{"compound": "RhIrB", "space_group": "P21/m", "method": "r²SCAN", "imaginary part of the interband dielectric function at 3 eV": 14, "imaginary part of the interband dielectric function at 5 eV": 8.8}
{"compound": "CaMg2Ga6", "space_group": "Immm", "method": "r²SCAN", "imaginary part of the interband dielectric function at 0.5 eV": 36, "imaginary part of the interband dielectric function at 0.75 eV": 22, "imaginary part of the interband dielectric function at 1 eV": 13, "imaginary part of the interband dielectric function at 1.25 eV": 13, "imaginary part of the interband dielectric function at 1.5 eV": 25, "imaginary part of the interband dielectric function at 2 eV": 39}
{"compound": "TiPd4Pt3", "space_group": "Immm", "method": "r²SCAN", "imaginary part of the interband dielectric function at 3 eV": 17, "imaginary part of the interband dielectric function at 5 eV": 4.8}
{"compound": "CaLaAg4", "space_group": "F-43m", "method": "r²SCAN", "imaginary part of the interband dielectric function at 0.5 eV": 101, "imaginary part of the interband dielectric function at 0.75 eV": 77, "imaginary part of the interband dielectric function at 1 eV": 29, "imaginary part of the interband dielectric function at 1.25 eV": 21, "imaginary part of the interband dielectric function at 1.5 eV": 17, "imaginary part of the interband dielectric function at 2 eV": 10}
{"compound": "CaY2Zn3", "space_group": "P4/mmm", "method": "r²SCAN", "imaginary part of the interband dielectric function at 3 eV": 12, "imaginary part of the interband dielectric function at 5 eV": 4.4}
{"compound": "Pt2InGe", "space_group": "Pbcm", "method": "r²SCAN", "imaginary part of the interband dielectric function at 0.5 eV": 68, "imaginary part of the interband dielectric function at 0.75 eV": 41, "imaginary part of the interband dielectric function at 1 eV": 34, "imaginary part of the interband dielectric function at 1.25 eV": 21, "imaginary part of the interband dielectric function at 1.5 eV": 14, "imaginary part of the interband dielectric function at 2 eV": 10}
{"compound": "LaPdCuGe2", "space_group": "I-4m2", "method": "r²SCAN", "imaginary part of the interband dielectric function at 0.5 eV": 20, "imaginary part of the interband dielectric function at 0.75 eV": 23, "imaginary part of the interband dielectric function at 1 eV": 19, "imaginary part of the interband dielectric function at 1.25 eV": 12, "imaginary part of the interband dielectric function at 1.5 eV": 13, "imaginary part of the interband dielectric function at 2 eV": 12}
{"compound": "SrLa2Te3", "space_group": "Immm", "method": "r²SCAN+rVV10", "imaginary part of the interband dielectric function at 0.5 eV": 22, "imaginary part of the interband dielectric function at 0.75 eV": 5.9, "imaginary part of the interband dielectric function at 1 eV": 2.1, "imaginary part of the interband dielectric function at 1.25 eV": 2.1, "imaginary part of the interband dielectric function at 1.5 eV": 2.8, "imaginary part of the interband dielectric function at 2 eV": 2.5}